Computed values

bulk layered hexagonal (P63/mmc) AlN by one-shot HSE06 on r2SCAN+rVV10 orbitals and geometries (remark: not checked against measurements) → excess energy over wurtzite bulk (P63mc) 227.3 meV per cation